Calculated properties

Formula  Symmetry  System  Method  Remark  Result
gaseous ZrCl(OH)2  -  name: chlorodihydroxozirconium  binary-encounter-Bethe (BEB) theory on Hartree-Fock orbitals with an ωB97M-V threshold  not checked against measurements; Hartree-Fock's electronic state may differ from DFT's  8 eV total electron ionisation (EI) cross-section 0.148 Å²; 10 eV total electron ionisation (EI) cross-section 0.464 Å²; 12 eV total electron ionisation (EI) cross-section 0.730 Å²; 15 eV total electron ionisation (EI) cross-section 1.93 Å²; 20 eV total electron ionisation (EI) cross-section 4.34 Å²; 30 eV total electron ionisation (EI) cross-section 7.58 Å²
fluorine substituted for oxygen at the 180° domain wall on the (11-20) plane of LiNbO3 (space group R3c)  -  Y domain wall, defect in charge state +1 at fractional (0.625, 0.875, 0.25) of the non-polar rhombohedral parent cell, 82 Å² of wall area per defect  HSE06 on r2SCAN+rVV10 geometries  not checked against measurements; uncorrected for its images' field, which can attract the wall  defect-to-DW binding energy (positive means attraction) 0.207 eV; energy difference between the two domains (absolute value) 0.020 eV
lone tantalum atom on a free-standing one-layer GaS membrane with one missing S atom in the top face  -  -  RPBE on r2SCAN+rVV10 geometries  not checked against measurements; the top is a crossing of two electronic states; a trap on the path costs more to leave; from below, a trap on the path costs more to leave; assumes that the spin changes freely  Eb(top→bottom) through the sheet, referenced to the landing site 2.29 eV
gaseous Y(hmds)3  -  hmds: bis(trimethylsilyl)amido  PBE0-D3(BJ)  -  interatomic distance between the central yttrium atom and the nitrogen atom of the ligand 2.197 Å; IAO atomic charge at the Y center 1.27 e; Bader charge of the central Y atom 2.15 e
Sc in place of Al paired with O in place of N at the 180° domain wall on (21-30) in wurtzite AlN  -  an IDB* with a kink every 2½ cells, whose step moves those kinks, charge +1, defect at (0.333, 0.667, 0) and (0.333, 0.667, 0.5) of the non-polar parent's cell, one defect per 82 Å² of wall  r2SCAN+rVV10  -  min. O bond length (preferred domain) 1.92 Å; net atomic charge of O from Bader analysis, preferred domain -1.72 e
amorphous In-Zn oxide (In:Zn = 5:1)  -  O atom (bonded to 3 In; 3.52 Å from the defect) at interstitial H (charge -1; as H on metal; nearest metals In at 1.9 Å, In at 2.0 Å, In at 2.7 Å, In at 2.9 Å and In at 3.4 Å)  r2SCAN  such values missed their lab check; a learned potential made the glass; usually not the lowest form at this charge; includes a lasting rearrangement of the glass  C_Q(¹⁷O) 3.33 MHz; quadrupolar asymmetry parameter ηQ 0.42
Ga7Rb  R-3m, #166  cell and coordinates from the r²SCAN meta-GGA  PBEsol + Boltzmann transport with a constant relaxation time  the same calculation in r2SCAN missed its lab check on Hall coefficients for a constant mean free path; a component's sign depends on the scattering that is assumed; so anisotropic that a polycrystal's value can lie far from the mean  ordinary RH at 295 K (H ∥ a, low-field limit, negative if electron-like) -32.1 ×10⁻¹⁰ m³/C; low-field ordinary Hall coefficient RH at 295 K for B ∥ c 13.2 ×10⁻¹⁰ m³/C; ordinary RH at 295 K (low-field limit, directional average, negative if electron-like) -17.0 ×10⁻¹⁰ m³/C
pair of neutral N and Cr atoms in vacuum  -  lowest-energy state found, separate α and β spatial orbitals  scalar-relativistic r2SCAN  -  net number of unpaired spins at a separation of 0.8 Å 3; net number of unpaired spins at a separation of 0.9 Å 3; net number of unpaired spins at a separation of 1 Å 3; net number of unpaired spins at a separation of 1.1 Å 3; net number of unpaired spins at a separation of 1.2 Å 3; net number of unpaired spins at a separation of 1.3 Å 3
interstitial H in amorphous In-Ga-Zn oxide (In:Ga:Zn = 5:1:6)  -  28 sampled sites that can trap electrons, Fermi level at the conduction band minimum  HSE06  a learned potential made the glass  proportion of sites with a stable charge of +1 100 %
beta-N4Si3  P6_3/m, #176  Si–H defect pair (Si_{N}–H_{i}), charge -1, spin 1/2, on the N site with 3 Si at a mean 1.74 Å, about C1 symmetry, nucleus: Si with 1 H at 1.57 Å and 3 Si at 2.14 to 2.22 Å, part of the defect and with the most spin  PBEsol on HSE06 geometries  this charge is never the stable one  integrated spin magnetization in the atom's Voronoi volume 0.226 electrons
gas-phase dissociative ionization e⁻ + c-C4H2F6 → C4HF6⁺ (SMILES FC1(F)[CH]C(F)(F)C1(F)F) (rearranged) + H + 2 e⁻  -  parent molecule: 1,1,2,2,3,3-hexafluorocyclobutane  PBE0-D3(BJ)//ωB97X-D3(BJ)  -  thermochemical reaction threshold ΔE(0 K) 12.67 eV
O-site vacancy in 1:2 Ga:Zn amorphous oxide (cation atomic ratio)  -  averaged over samples  DD-PBE0  a learned potential made the glass; not checked against measurements  migration energy for long-range transport measured from the global-minimum site, charge state +2 1.58 eV
bare amorphous InGaZnO4  -  N atom (bonded to 2 C and Si, and to Ga of the surface; one of 2 alike) of intact adsorbed SiH(NMe2)3, coverage 0.86 per nm²  PBEsol ΔSCF on r2SCAN+rVV10 geometries  not checked against measurements; one small patch, and a learned potential made the glass; at best metastable, as a reacted form is lower; a bond of the surface opens  N 1s core-level shift relative to N bonded to 2 C and Si in gas-phase SiH(NMe2)3 1.18 eV
amorphous Ga-Zn oxide (Ga:Zn = 1:5)  -  Zn atom (neighbours O at 1.90, 1.97 and 1.99 Å; nearest metal Zn at 2.90 Å; 1.99 Å from the defect) with the most spin in its sphere at an O vacancy (charge +1; the missing O was bonded to 4 Zn; nearest metals Zn at 2.0 Å, Zn at 2.0 Å, Zn at 2.1 Å, Zn at 2.2 Å and Zn at 2.8 Å)  LAK on r2SCAN geometries  a learned potential made the glass; it may ionize in a larger cell; this form is never the stable one in HSE06  spin-up minus spin-down s-electron count in the atomic PAW sphere 0.031 electrons; atomic p spin population (PAW sphere) 0.026 electrons; d-orbital spin population in the atom's PAW sphere 0.007 electrons
AsPb2Pd3  Cmc2_1, #36  r2SCAN-relaxed structure, c < b < a  HSE06 + Boltzmann transport with a constant relaxation time  the same calculation in r2SCAN missed its lab check on Hall coefficients for a constant mean free path  ordinary RH at 295 K (H ∥ a, low-field limit, negative if electron-like) -3.71 ×10⁻¹⁰ m³/C; ordinary low-field Hall coefficient RH for B ∥ b at 295 K (negative for electrons) -2.32 ×10⁻¹⁰ m³/C; low-field ordinary Hall coefficient RH at 295 K for B ∥ c -5.66 ×10⁻¹⁰ m³/C; ordinary RH at 295 K (low-field limit, directional average, negative if electron-like) -3.89 ×10⁻¹⁰ m³/C
cristobalite-like GeSe2  I-42d, #122  B interstitial defect (B_{i})  r2SCAN+rVV10  the spin is unsure; a lower state may be missing; the guest may have taken a host atom's site  number of singly occupied orbitals in the +2 charge state 1; number of singly occupied orbitals in the +1 charge state 0.0; m_loc(B), q = +2, PAW-sphere projection -0.01 Bohr magnetons